Calculated properties

* BaPbO2 (R-3m): r²SCAN+rVV10 (remark: without LO-TO splitting) maximum zone-center phonon frequency (no LO-TO splitting) 512 cm^-1